formula	case	method	remark	result
O diffusion along the coincidence interface of Ir(111) with bcc Ta(110)	coincidence lattice with 6:5 surface cells, θ = 19.5°, ε(Ta) = 0.8%, -1.3%	DFT (PBEsol)	the same calculation in r2SCAN missed its lab check; an idealized interface; metastable, as the host can rebuild around the defect; the defect probably lies lower away from the interface	E_seg relative to the most stable bulk Ir site (negative = bound) -3.18 eV
N at the Σ3 (112)[1-10] symmetric tilt grain boundary in fcc Ir	1.38 solute atoms per nm²	DFT (r2SCAN)	this method missed its lab check	E_seg at the most stable site (reference: most stable site in bulk Ir, negative = bound) -0.65 eV
O diffusion along the coincidence interface of Ir(111) with β-Si3N4(0001)	matched at 25:3 surface cells, rotated by 30°, Si3N4 strained by 3.2% and 3.2%	RPBE	the same calculation in r2SCAN missed its lab check; an idealized interface; metastable, as the host can rebuild around the defect; some host atoms leave their sites in the lowest form	E_seg relative to the most stable bulk Ir site (negative = bound) -3.60 eV